Relaxed structures from a DFT study of interstitial Mg at the threading mixed (a+c) dislocation in AlN (P63mc)

They can include metastable forms and reference structures, such as a clean host or a free molecule. Learned potentials proposed many of the starting structures, and made any amorphous part.

The host after the guest has left (336 Al and 336 N atoms), relaxed in r2SCAN:
672
Lattice="18.421 -18.8895 1.8583 18.7425 18.8895 -2.6399 0 0 9.9566" pbc="T T T"
N 13.622 11.709 -1.649
N 22.901 11.662 -1.54
Al 27.478 7.252 -1.422
N 16.739 11.727 -1.427
N 19.846 11.698 -1.405
Al 25.936 9.867 -1.275
N 21.58 14.379 -1.262
N 15.453 14.474 -1.253
N 18.519 14.418 -1.206
Al 26.059 4.589 -1.066
Al 24.429 7.218 -1.09
Al 13.524 9.897 -1.103
Al 15.117 7.189 -0.977
Al 22.876 9.878 -0.998
Al 24.466 12.529 -1.015
Al 23.018 4.538 -0.856
Al 18.259 7.211 -0.873
Al 21.362 7.209 -0.91
Al 16.666 9.906 -0.909
Al 19.791 9.895 -0.877
Al 15.173 12.625 -0.859
N 20.403 17.102 -0.949
N 17.328 17.153 -0.917
Al 27.869 2.018 -0.781
Al 16.83 4.514 -0.791
Al 19.947 4.524 -0.772
Al 18.32 12.596 -0.759
Al 21.417 12.573 -0.806
Al 24.797 1.895 -0.702
Al 29.554 -0.434 -0.554
Al 34.506 0.987 -0.608
Al 31.452 1.216 -0.596
Al 18.666 1.824 -0.584
Al 21.744 1.83 -0.619
Al 26.545 -0.699 -0.463
Al 17.023 15.327 -0.528
Al 20.102 15.287 -0.546
N 31.825 4.634 -0.33
Al 18.92 18.012 -0.241
Al 9.441 0.453 -0.064
Al 33.395 3.693 -0.089
N 7.091 4.407 -0.004
Al 6.554 0.78 0.066
Al 3.499 0.87 0.079
Al 13.178 -3.679 0.232
N 28.969 4.643 0.323
N 8.831 7.08 0.316
Al 5.427 3.537 0.4
N 30.828 -4.413 0.484
N 10.378 4.262 0.497
N 27.431 7.259 0.454
N 10.398 9.874 0.481
N 8.725 -4.66 0.633
Al 8.619 3.432 0.614
N 25.896 9.89 0.609
Al 11.769 -6.366 0.704
Al 30.454 -6.261 0.667
Al 30.512 3.814 0.735
Al 7.188 6.2 0.712
N 11.966 7.104 0.677
N 7.176 -7.267 0.79
N 26.046 4.561 0.816
N 24.411 7.217 0.797
N 13.533 9.916 0.816
Al 29.008 6.409 0.87
N 15.129 7.184 0.936
N 22.851 9.893 0.894
N 24.414 12.566 0.871
Al 10.257 -9.011 0.969
Al 10.278 -3.862 0.998
N 32.677 -1.604 0.958
N 13.674 4.409 0.976
N 23.031 4.52 1.037
N 18.267 7.209 1.03
N 21.36 7.207 0.985
Al 27.469 9.016 1.03
N 16.67 9.918 0.998
N 19.782 9.906 1.023
N 15.161 12.651 1.05
N 27.929 1.933 1.099
N 16.849 4.496 1.116
N 19.964 4.512 1.128
Al 10.36 6.119 1.061
N 18.296 12.618 1.144
N 21.379 12.6 1.09
Al 8.749 -6.407 1.201
N 5.831 -4.571 1.173
Al 32.347 -3.475 1.18
N 24.847 1.841 1.203
Al 11.933 8.96 1.228
N 29.581 -0.57 1.303
N 34.497 1.035 1.298
N 31.435 1.353 1.277
N 12.495 1.613 1.334
N 15.597 1.766 1.315
N 18.687 1.807 1.318
N 21.768 1.815 1.282
Al 25.977 6.349 1.293
N 26.599 -0.816 1.419
Al 27.598 3.723 1.373
Al 13.554 6.254 1.437
Al 24.409 8.99 1.367
Al 13.513 11.754 1.431
N 20.041 15.323 1.352
N 16.949 15.352 1.371
N 7.797 -1.965 1.505
N 20.496 -0.897 1.517
N 23.561 -0.88 1.482
Al 12.152 3.441 1.548
Al 22.922 6.314 1.538
Al 15.081 9.011 1.495
Al 22.917 11.655 1.549
N 4.733 -1.832 1.618
N 11.316 -1.332 1.634
N 14.344 -0.992 1.634
N 17.423 -0.913 1.562
Al 24.596 3.642 1.625
Al 16.713 6.312 1.612
Al 19.835 6.314 1.638
Al 18.225 9.01 1.603
Al 21.334 8.992 1.561
Al 16.703 11.716 1.642
N 22.315 -14.393 1.721
N 19.196 -14.341 1.735
Al 7.392 -3.746 1.734
N 19.222 -3.609 1.744
N 22.302 -3.608 1.714
N 25.377 -3.559 1.738
Al 34.282 -0.806 1.656
Al 15.314 3.584 1.724
Al 21.536 3.619 1.742
Al 19.839 11.683 1.674
N 18.87 18.052 1.655
Al 31.333 -0.567 1.761
N 9.412 0.485 1.799
Al 18.442 3.617 1.776
N 33.375 3.78 1.782
Al 15.286 14.446 1.757
Al 21.562 14.356 1.821
N 16.13 -14.28 1.884
N 24.069 -11.751 1.938
N 20.922 -11.69 1.875
N 22.541 -9.024 1.931
N 20.929 -6.316 1.866
N 24.058 -6.319 1.9
N 16.164 -3.632 1.858
Al 28.237 -1.711 1.895
Al 23.348 0.929 1.913
Al 26.445 0.996 1.856
Al 29.549 1.289 1.888
Al 18.479 14.384 1.863
Al 18.846 -17.977 1.971
N 17.822 -11.65 1.968
N 19.422 -8.994 1.954
N 27.195 -6.372 2.048
N 17.836 -6.309 1.954
Al 4.409 -3.641 1.995
N 6.56 0.82 1.955
Al 14.121 0.837 2.012
N 3.513 0.899 1.977
Al 17.186 0.902 1.988
Al 20.266 0.913 1.963
N 25.677 -9.063 2.064
N 16.335 -8.984 2.123
N 13.149 -3.757 2.098
Al 25.145 -1.751 2.142
Al 33.03 1.995 2.072
Al 17.305 17.116 2.147
Al 20.38 17.074 2.126
Al 20.726 -15.296 2.226
N 14.752 -11.621 2.237
N 14.776 -6.341 2.179
Al 26.985 -4.512 2.19
N 28.633 -3.581 2.206
Al 19.001 -1.798 2.199
Al 22.072 -1.793 2.161
Al 11.172 0.525 2.182
Al 17.654 -15.257 2.304
Al 15.938 -1.821 2.279
Al 9.486 -1.482 2.339
Al 6.349 -1.015 2.29
N 5.447 3.572 2.307
Al 22.465 -12.621 2.432
N 13.264 -8.973 2.439
Al 17.73 -4.504 2.446
Al 20.792 -4.503 2.365
Al 23.888 -4.49 2.381
Al 12.896 -1.967 2.395
Al 3.253 -0.921 2.354
Al 19.367 -12.58 2.453
Al 20.978 -9.901 2.51
Al 19.402 -7.198 2.517
Al 22.502 -7.209 2.481
N 30.395 -6.291 2.546
N 8.631 3.437 2.503
N 30.413 3.743 2.519
Al 16.309 -12.54 2.637
N 11.717 -11.598 2.648
Al 17.896 -9.879 2.613
Al 24.091 -9.944 2.562
Al 25.623 -7.227 2.597
N 11.716 -6.341 2.583
Al 14.716 -4.55 2.649
N 7.217 6.221 2.622
Al 16.343 -7.202 2.685
Al 30.352 -4.375 2.65
Al 8.192 1.596 2.66
Al 5.112 1.745 2.67
Al 2.03 1.803 2.677
N 28.949 6.397 2.744
Al 27.233 -9.968 2.764
N 10.206 -8.992 2.849
N 10.147 -3.659 2.77
Al 31.962 4.638 2.778
Al 14.835 -9.858 2.869
Al 28.762 -7.174 2.893
N 27.421 8.998 2.913
Al 13.276 -12.5 3.015
Al 13.297 -7.206 3.004
N 10.416 6.124 2.984
N 8.691 -6.357 3.079
Al 11.705 -4.551 3.101
N 32.212 -3.461 3.067
Al 7.096 4.375 3.061
N 11.965 8.968 3.144
N 27.519 3.662 3.239
N 25.928 6.32 3.18
Al 11.788 -9.851 3.255
N 13.58 6.247 3.347
N 24.373 8.975 3.256
Al 10.266 -7.243 3.446
N 12.139 3.45 3.442
Al 29.048 4.655 3.39
N 22.884 6.293 3.431
Al 8.801 7.087 3.38
N 15.089 9.032 3.404
N 22.901 11.66 3.438
N 13.514 11.84 3.35
N 34.237 -0.782 3.544
N 24.539 3.613 3.513
N 16.706 6.307 3.516
N 19.812 6.301 3.538
N 18.221 9.015 3.506
N 21.315 8.987 3.456
Al 10.359 9.912 3.549
N 7.288 -3.662 3.598
N 31.333 -0.579 3.622
N 15.294 3.566 3.63
N 21.492 3.591 3.64
Al 10.421 4.3 3.582
Al 27.473 7.258 3.553
N 16.711 11.746 3.552
N 19.842 11.695 3.573
N 18.409 3.595 3.679
Al 11.944 7.132 3.736
Al 25.934 9.869 3.703
N 21.584 14.376 3.715
N 15.409 14.507 3.702
Al 8.842 -4.621 3.752
N 28.122 -1.575 3.832
N 23.309 0.899 3.815
N 26.413 0.998 3.758
N 29.529 1.244 3.778
N 18.533 14.405 3.765
N 18.855 -17.947 3.87
Al 7.223 -7.251 3.887
N 4.336 -3.595 3.885
N 14.095 0.803 3.907
N 17.152 0.87 3.887
N 20.225 0.883 3.864
Al 26.058 4.584 3.91
Al 24.429 7.216 3.888
Al 13.484 9.958 3.867
Al 28.329 -3.43 4.016
N 25.108 -1.784 4.047
Al 32.647 -1.734 4.003
N 32.996 2.035 3.958
Al 13.651 4.457 4.036
Al 15.105 7.21 3.999
Al 22.875 9.877 3.981
Al 24.465 12.528 3.962
N 20.41 17.099 4.028
N 20.74 -15.271 4.127
N 18.958 -1.83 4.097
N 22.032 -1.822 4.062
N 11.152 0.555 4.056
Al 23.022 4.532 4.123
Al 18.255 7.216 4.105
Al 21.362 7.207 4.068
Al 16.655 9.919 4.068
Al 19.789 9.893 4.102
Al 15.146 12.656 4.116
N 17.344 17.157 4.058
N 17.658 -15.227 4.199
N 15.896 -1.86 4.175
N 9.431 -1.382 4.241
N 6.29 -0.961 4.191
Al 27.918 2.008 4.205
Al 16.827 4.52 4.186
Al 19.948 4.524 4.206
Al 18.316 12.59 4.22
Al 21.416 12.57 4.171
N 19.365 -12.563 4.349
N 22.476 -12.599 4.334
Al 5.844 -4.594 4.271
N 17.686 -4.532 4.339
N 20.757 -4.527 4.265
N 23.854 -4.517 4.29
N 26.898 -4.51 4.282
N 12.877 -2.021 4.273
N 3.196 -0.876 4.253
Al 29.578 -0.618 4.301
Al 31.366 1.196 4.322
Al 24.826 1.872 4.278
N 20.97 -9.897 4.41
N 19.373 -7.209 4.413
N 22.485 -7.222 4.387
Al 34.482 0.968 4.353
Al 12.499 1.682 4.404
Al 15.583 1.798 4.39
Al 18.669 1.826 4.395
Al 21.753 1.829 4.361
Al 17.08 15.331 4.432
Al 20.114 15.285 4.431
N 16.296 -12.514 4.522
N 17.875 -9.872 4.505
N 24.102 -9.935 4.468
N 25.632 -7.226 4.512
N 14.653 -4.584 4.532
Al 26.593 -0.764 4.49
Al 17.371 -17.038 4.594
N 16.3 -7.212 4.573
Al 7.745 -2.041 4.604
Al 17.412 -0.889 4.641
Al 20.484 -0.881 4.596
Al 23.552 -0.866 4.565
N 8.141 1.657 4.55
N 1.982 1.843 4.576
N 5.069 1.79 4.568
N 31.931 4.75 4.637
N 27.265 -9.968 4.681
N 29.975 -4.298 4.728
Al 4.705 -1.865 4.696
Al 11.291 -1.208 4.73
Al 14.334 -0.947 4.71
Al 18.936 18.013 4.738
Al 19.241 -14.37 4.817
Al 22.34 -14.417 4.796
N 14.801 -9.852 4.753
N 28.784 -7.152 4.814
Al 19.217 -3.591 4.824
Al 22.291 -3.59 4.793
Al 25.393 -3.566 4.827
N 13.25 -12.48 4.888
N 13.24 -7.229 4.887
Al 20.928 -6.3 4.944
Al 16.169 -3.603 4.944
Al 9.441 0.454 4.914
Al 33.413 3.701 4.879
Al 16.208 -14.309 4.98
Al 24.069 -11.751 5.008
Al 20.943 -11.697 4.954
Al 19.44 -8.987 5.035
Al 22.54 -9.014 5.008
Al 17.848 -6.291 5.037
Al 24.035 -6.301 4.975
N 11.621 -4.629 4.968
Al 6.553 0.78 5.044
N 7.094 4.413 4.976
Al 17.868 -11.657 5.056
N 11.742 -9.865 5.136
Al 25.665 -9.032 5.128
Al 3.497 0.87 5.057
Al 16.372 -8.971 5.211
Al 27.147 -6.21 5.151
Al 13.179 -3.677 5.21
Al 14.826 -11.616 5.32
N 10.207 -7.271 5.324
Al 14.802 -6.315 5.272
N 28.931 4.727 5.251
N 8.836 7.098 5.298
Al 5.429 3.539 5.379
N 27.417 7.287 5.434
Al 13.314 -8.975 5.532
Al 30.27 -6.096 5.542
N 10.378 4.268 5.475
N 10.416 9.922 5.464
N 8.725 -4.66 5.611
Al 8.621 3.436 5.593
Al 30.544 4.101 5.579
N 25.889 9.9 5.588
Al 11.784 -11.609 5.746
Al 11.769 -6.365 5.682
Al 7.194 6.209 5.691
N 11.966 7.118 5.653
N 7.175 -7.266 5.767
N 26.04 4.577 5.79
Al 28.994 6.467 5.846
N 24.405 7.224 5.774
N 13.527 9.953 5.778
N 24.412 12.571 5.85
Al 10.254 -9.009 5.944
N 15.125 7.195 5.909
N 22.848 9.896 5.872
Al 10.277 -3.862 5.974
N 32.724 -1.542 5.951
N 13.674 4.413 5.953
N 23.033 4.521 6.014
Al 10.363 6.126 6.039
N 18.266 7.211 6.008
N 21.359 7.209 5.962
Al 27.463 9.037 6.012
N 16.668 9.925 5.974
N 19.78 9.908 6.001
N 15.181 12.686 6.024
Al 29.872 -3.143 6.085
N 29.742 -1.302 6.074
N 28.048 1.979 6.11
N 16.848 4.499 6.093
N 19.965 4.513 6.105
N 18.298 12.624 6.122
N 21.378 12.602 6.067
Al 8.747 -6.406 6.179
N 5.833 -4.572 6.151
N 31.357 1.279 6.241
N 24.881 1.848 6.171
Al 11.941 8.976 6.205
N 34.509 1.043 6.259
N 12.496 1.615 6.311
N 15.599 1.767 6.293
N 18.693 1.808 6.296
N 21.784 1.815 6.26
Al 27.603 3.773 6.332
Al 25.97 6.364 6.272
Al 24.405 8.996 6.346
N 20.041 15.326 6.329
N 16.951 15.365 6.327
Al 32.718 -3.269 6.447
N 26.675 -0.804 6.375
Al 13.554 6.259 6.414
Al 13.532 11.789 6.395
N 17.319 -17.001 6.491
N 7.798 -1.966 6.482
N 17.429 -0.912 6.541
N 20.51 -0.897 6.495
N 23.592 -0.879 6.46
Al 12.154 3.443 6.526
Al 22.92 6.315 6.515
Al 15.078 9.021 6.468
Al 21.332 8.994 6.539
Al 22.915 11.657 6.528
N 4.736 -1.833 6.596
N 11.318 -1.33 6.612
N 14.347 -0.991 6.612
Al 34.331 -0.763 6.642
Al 24.6 3.647 6.598
Al 16.711 6.316 6.588
Al 19.834 6.315 6.616
Al 18.224 9.011 6.582
Al 16.711 11.716 6.623
N 18.87 18.054 6.635
N 22.318 -14.391 6.7
N 19.201 -14.341 6.713
Al 7.393 -3.746 6.712
N 19.236 -3.607 6.722
N 22.338 -3.603 6.692
Al 31.273 -0.549 6.739
Al 15.315 3.586 6.702
Al 21.54 3.619 6.72
N 33.362 3.749 6.75
Al 19.84 11.686 6.654
N 20.939 -6.312 6.845
N 16.17 -3.629 6.836
N 25.52 -3.574 6.752
N 9.413 0.484 6.777
Al 26.505 1.024 6.819
Al 18.443 3.618 6.753
Al 15.36 14.421 6.835
Al 21.562 14.357 6.802
Al 18.839 -17.98 6.945
N 16.151 -14.274 6.865
N 20.928 -11.686 6.854
N 24.075 -11.741 6.917
N 17.834 -11.644 6.947
N 19.429 -8.989 6.932
N 22.548 -9.016 6.912
N 17.843 -6.303 6.932
N 24.072 -6.313 6.881
N 6.561 0.819 6.933
Al 20.275 0.914 6.94
Al 23.375 0.933 6.889
Al 18.484 14.389 6.852
N 25.696 -9.036 7.033
Al 4.412 -3.641 6.973
Al 14.123 0.838 6.99
N 3.515 0.898 6.955
Al 17.19 0.903 6.966
Al 33.025 1.957 7.012
N 16.348 -8.97 7.1
N 27.243 -6.255 7.074
N 13.153 -3.754 7.076
Al 22.094 -1.789 7.14
Al 25.192 -1.747 7.115
Al 29.765 1.963 7.069
Al 17.306 17.124 7.141
Al 20.38 17.075 7.108
Al 20.729 -15.296 7.203
N 14.785 -11.582 7.206
N 14.78 -6.336 7.156
Al 19.01 -1.796 7.177
Al 28.201 -1.612 7.189
Al 11.173 0.526 7.16
Al 17.661 -15.261 7.281
Al 20.814 -4.498 7.343
Al 15.943 -1.82 7.257
Al 9.489 -1.484 7.317
Al 6.351 -1.015 7.268
Al 3.258 -0.922 7.332
N 5.448 3.571 7.285
N 30.393 3.739 7.339
Al 19.373 -12.579 7.431
Al 22.47 -12.617 7.41
N 13.272 -8.963 7.417
Al 17.739 -4.5 7.424
Al 23.951 -4.48 7.359
Al 12.899 -1.965 7.373
Al 20.985 -9.897 7.489
Al 24.105 -9.93 7.537
Al 19.409 -7.193 7.496
Al 22.514 -7.201 7.468
N 28.859 -3.546 7.49
N 8.633 3.435 7.482
Al 16.32 -12.534 7.611
N 11.731 -11.577 7.631
Al 17.903 -9.874 7.591
Al 25.658 -7.195 7.572
N 11.718 -6.336 7.561
N 30.442 -6.051 7.554
Al 14.72 -4.546 7.626
Al 8.193 1.595 7.638
Al 5.114 1.744 7.648
N 7.219 6.218 7.6
Al 27.247 -9.942 7.745
Al 16.35 -7.193 7.663
Al 27.175 -4.457 7.709
N 10.147 -3.655 7.746
Al 2.033 1.803 7.655
N 28.959 6.377 7.726
Al 14.85 -9.835 7.847
N 10.204 -8.983 7.826
Al 31.969 4.59 7.763
N 8.856 8.918 7.802
Al 28.831 -7.103 7.869
N 27.425 8.995 7.893
Al 13.323 -12.423 7.998
Al 13.301 -7.197 7.982
Al 7.097 4.373 8.038
N 10.419 6.117 7.961
N 8.69 -6.353 8.058
Al 11.707 -4.547 8.078
N 11.985 8.944 8.122
Al 11.791 -9.83 8.231
N 32.239 -3.397 8.191
N 27.532 3.69 8.203
N 25.929 6.324 8.157
N 24.374 8.976 8.234
N 13.586 6.237 8.325
Al 10.266 -7.235 8.423
N 12.14 3.447 8.42
Al 29.069 4.653 8.421
N 22.883 6.297 8.409
Al 8.806 7.08 8.356
N 15.117 8.993 8.379
N 21.317 8.989 8.434
N 34.247 -0.753 8.528
N 24.533 3.629 8.486
N 16.715 6.295 8.493
N 19.814 6.299 8.516
N 18.231 9.008 8.484
Al 10.384 9.896 8.522
Al 30.418 -4.282 8.583
N 7.288 -3.66 8.577
N 31.276 -0.526 8.604
N 15.295 3.562 8.608
N 21.491 3.593 8.618
Al 10.42 4.295 8.559
Al 8.843 -4.617 8.731
N 26.358 1.055 8.702
N 18.41 3.592 8.656
Al 11.948 7.117 8.716
N 18.857 -17.947 8.847
N 20.22 0.882 8.84
N 23.295 0.904 8.789
Al 7.22 -7.244 8.867
N 4.335 -3.593 8.863
N 28.119 -1.249 8.898
N 14.093 0.801 8.885
N 17.15 0.868 8.865
N 29.63 1.486 8.855
N 33.032 2.036 8.899
N 22.025 -1.821 9.038
N 25.101 -1.769 9.008
Al 32.641 -1.613 9.044
N 11.151 0.554 9.035
Al 13.652 4.451 9.015
N 20.739 -15.271 9.106
N 18.955 -1.831 9.075
N 17.657 -15.227 9.177
N 20.752 -4.528 9.24
N 15.895 -1.862 9.153
N 9.43 -1.382 9.219
N 6.289 -0.961 9.17
N 3.195 -0.875 9.232
N 19.363 -12.564 9.328
N 22.474 -12.603 9.311
Al 5.843 -4.592 9.251
N 17.683 -4.535 9.317
N 23.84 -4.513 9.251
N 12.876 -2.022 9.251
N 20.97 -9.897 9.388
N 24.1 -9.949 9.442
N 19.374 -7.21 9.392
N 22.492 -7.221 9.37
Al 12.498 1.68 9.383
Al 15.582 1.795 9.369
N 16.287 -12.525 9.499
N 17.872 -9.876 9.484
N 25.63 -7.283 9.472
N 14.652 -4.586 9.51
N 26.867 -4.594 9.512
Al 23.544 -0.864 9.537
N 8.141 1.656 9.528
N 5.07 1.789 9.546
Al 17.379 -17.033 9.572
N 16.298 -7.218 9.553
Al 7.745 -2.041 9.583
Al 17.41 -0.89 9.619
Al 20.479 -0.881 9.573
N 1.985 1.843 9.553
N 14.796 -9.867 9.735
Al 4.704 -1.864 9.676
Al 11.29 -1.209 9.708
Al 14.333 -0.949 9.689
Al 19.239 -14.371 9.795
Al 22.339 -14.419 9.774
N 28.879 -7.155 9.78
Al 19.214 -3.592 9.801
Al 22.287 -3.592 9.764
Al 25.389 -3.562 9.793
N 13.241 -12.517 9.878
Al 20.941 -11.698 9.931
N 13.239 -7.233 9.865
Al 20.931 -6.301 9.92
Al 24.06 -6.297 9.94
N 11.619 -4.63 9.946
Al 16.167 -3.604 9.922
Al 16.196 -14.323 9.953
Al 24.065 -11.759 9.985
Al 17.862 -11.662 10.033
Al 19.438 -8.989 10.013
Al 22.543 -9.016 9.983
Al 17.847 -6.294 10.016
N 11.742 -9.871 10.112
Al 25.661 -9.058 10.108
Al 27.169 -6.31 10.102
Al 16.369 -8.978 10.192
Al 14.82 -11.633 10.312
N 10.207 -7.273 10.302
Al 14.801 -6.317 10.252
Al 13.313 -8.978 10.513
Al 11.786 -11.612 10.73
N 17.332 -16.995 11.469
